| Compound | Space group | Case | Functional | Remark | Result |
|---|---|---|---|---|---|
| V2AlC | P6_3/mmc | bound O–vacancy pair, with the vacancy on the C site,, O neighboring 6 V, incl. C vacancy formation, μ_O from O2(g), μ_C from pure C | RPBE on rescaled r²SCAN geometries | not checked against measurements | dissolution energy neglecting zero-point vibrations -1.37 eV; heat of solution with the ZPE correction calculated in r2SCAN -1.33 eV |
| clean (0001) face of Al2O3 in the alpha phase | - | C atom (bonded to 2 H, N and C) of intact adsorbed HNEtMe, adsorbate coverage of 0.73 per nm² | HSE06 ΔSCF on r²SCAN+rVV10 geometries | - | C 1s BE (vs. E_vac of the adsorbate-free surface, one-point calibration to experiment) 291.70 eV |
| initially adsorbate-free Ru(0001) slab with O added at an areal density of 4.0 nm⁻² | - | recoil ejection of Ru from the surface, outward normal recoil of Ru (9 Ru-Ru, 1 Ru-O surface bonds, depth 1.13 Å below the top atom), cell area 0.76 nm², 0 K | PBEsol on r²SCAN geometries | the same calculation in r2SCAN missed its lab check on differences between elements' cohesive energies | frozen-geometry removal energy E_rem of neutral Ru 10.36 eV |
| gaseous CuClBr | - | name: bromochlorocopper | binary-encounter-Bethe (BEB) theory on G0W0 levels//ωB97X-D3(BJ) | not checked against measurements | peak electron-impact TICS 10.1 Å²; incident electron energy at maximum ionization cross section 79 eV |
| TiSi2(001) (Strukturbericht C54, clean surface) | - | surface Si atom (bonded to 2 Si and 3 Ti, and to N of the adsorbate; 0.1 Å below the adsorbate-free surface's top heavy atom) beside intact adsorbed NH, adsorbate coverage of 0.64 per nm² | r²SCAN on r²SCAN+rVV10 geometries | the thin slab distorts; the surface is metastable, as it has a lower form | ground-state q_Bader(Si) 0.11 e; Bader atomic charge q(Si) in the core-hole final state, hole charge counted -0.49 e |
| M-phase (P21/c) Hf0.5Zr0.5O2 (111) film with 6 layers of metal ions and vacuum on both sides | - | Hf/Zr alternate-plane ordering, clean, 2 Y-for-Hf substitution and 1 V_O per 49 Å² surface unit cell, dopants in the surface cation plane | PBEsol on r²SCAN+rVV10 geometries | the same calculation in r2SCAN+rVV10 missed its lab check | Y segregation energy relative to the slab centre (negative if favourable) -0.899 eV per Y |
| monoclinic HfO2 | P21/c | C on O's site next to interstitial Li, charge -1, on the O site with 4 Hf at 2.14 to 2.25 Å, atom: Hf with 6 O at 2.11 to 2.31 Å, 1 C at 2.13 Å and 1 Li at 2.40 Å, 2.1 Å from the defect | PBEsol ΔSCF on r²SCAN geometries | such values missed their lab check, which had only other elements; the frozen core may make Hf's shifts 10 to 20% too large | ΔBE(Hf 4f) vs. defect-free bulk -1.15 eV |
| amorphous SiO2 with 1.4 × 10¹⁴ free OH groups/cm² | - | etch step (*O)3SiF + H2O(g) → (*O)2SiF(OH) + *OH (H2O breaking the Si-O back bond), Si site with initial bond lengths Si-F 1.58 Å and Si-O 1.63, 1.63, 1.65 Å, breaking the 1.65 Å bond, 1.45 nm² cell | HSE06-D3(BJ)//r²SCAN+rVV10 with a ωB97M-V cluster correction | r2SCAN+rVV10 missed its lab check on barriers; a higher saddle may lie on the way; one patch of a glass that a learned potential made; one site of one small amorphous model; the barrier may be largely the molecule's release from another site; the surface is metastable, as it has a lower form | reaction barrier measured from the adsorbed initial state 1.40 eV; ΔETS vs. isolated reactants 0.53 eV; Ea,rev 2.34 eV |
| rutile TiO2 | P42/mnm | Pt on Ti's site, charge +2, spin 1, about C1 symmetry, nucleus: O with 1 Pt at 1.91 Å and 2 Ti at 2.14 to 2.16 Å, with the most spin, mean of 2 alike | r²SCAN on HSE06 geometries | - | quadrupolar coupling constant χ of oxygen-17 6.84 MHz; net unpaired spin inside the atomic Voronoi polyhedron 0.456 electrons |
| NiAl | Pm-3m | Ca_Ni | RPBE on r²SCAN geometries | not checked against measurements; may not be converged with the cell's size | dissolution energy of Ca with elemental bulk Ca and Ni as reference states 3.87 eV |
| gaseous Ti(CH2tBu)Cl3 | - | name: trichloro(neopentyl)titanium | G0W0@ωB97X-D3(BJ)//ωB97X-D3(BJ) | not checked against measurements | electron binding energy of occupied level 1, numbered downward from the highest with degenerate levels taken together 10.2 eV; electron binding energy of occupied level 2, numbered downward from the highest with degenerate levels taken together 11.5 eV; electron binding energy of occupied level 3, numbered downward from the highest with degenerate levels taken together 11.7 eV; electron binding energy of occupied level 4, numbered downward from the highest with degenerate levels taken together 12.1 eV; electron binding energy of occupied level 5, numbered downward from the highest with degenerate levels taken together 12.2 eV; electron binding energy of occupied level 6, numbered downward from the highest with degenerate levels taken together 12.6 eV |
| TaSi2 | P6_222 | Pd diffusing by the vacancy mechanism, Si-site species + V_Si pair, chemical-potential range cut off by elemental precipitation or spontaneous vacancies, stability against other compounds not imposed | r²SCAN | this method missed its lab check; diffusion in real samples may be far faster | Ea for diffusion, equilibrium cv, Ta-rich 2.11 eV; Ea for diffusion, equilibrium cv, Si-rich 2.80 eV |